Calculated properties

An O atom (neighbours Ga at 1.81 Å (which has 4 O), Ga at 1.86 Å (4 O), Zn at 1.91 Å (4 O)) in amorphous Ga-Zn oxide (Ga:Zn = 2:1) (defect-free, quenched sample 7) was studied in r²SCAN (remark: not checked against measurements; a learned potential made the glass), where its O 1s binding energy shift without final-state effects, relative to the O average in the defect-free film equals 0.58 eV.